Calculated properties

| Formula | Space group | Case | Method | IP [eV] |
|---|---|---|---|---|
| silver cadmium indium sulfide (AgCdInS3) | C2221, #20 | (011)-oriented surface | r2SCAN+rVV10 | 6.12 |
| Sc2(SeO3)(SeO4)(TeO3) | P21/c | (100) surface | r2SCAN+rVV10 | 7.46 |
| orthorhombic barium metasilicate (001) | - | - | r2SCAN meta-GGA | 5.14 |
| NbMo2O6 | P42nm | (110) surface | r2SCAN+U+rVV10 | 5.54 |
| Mn2Te3O8 | C2/c | (110) surface | r2SCAN meta-GGA | 4.79 |
| HgCdPI | Pmma | (001) surface | r2SCAN+rVV10 | 5.66 |
| rubidium mercury tin sulfide (Rb2HgSnS4) | C2, #5 | (100)-oriented surface | r2SCAN meta-GGA | 5.92 |
| Cu9Al27As17PSe18 | Pmm2 | (100) surface | r2SCAN meta-GGA | 4.82 |
| α-strontium pyrophosphate (011) | - | - | r2SCAN+rVV10 | 5.37 |
| CdGa2SiN4 (102) | I-42m, #121 | - | r2SCAN meta-GGA | 5.54 |
| YAsTe3 (001) | P21/m, #11 | - | r2SCAN+rVV10 | 5.36 |
| barium platinum titanium oxide (Ba6PtTi5O18) | P3m1, #156 | (11-20)-oriented surface | r2SCAN+rVV10 | 5.64 |
| Mg3(BO3)2 | Pnnm | (011) surface | r2SCAN meta-GGA | 6.63 |
| Cs2LiAsO4 (010) | Cmc21, #36 | - | r2SCAN meta-GGA | 4.19 |
| calcium gallium tin nitride (Ca2GaSnN) | P21/m, #11 | (012)-oriented surface | r2SCAN meta-GGA | 3.46 |
| calcium orthostannate (111) | Pbam, #55 | - | r2SCAN meta-GGA | 5.03 |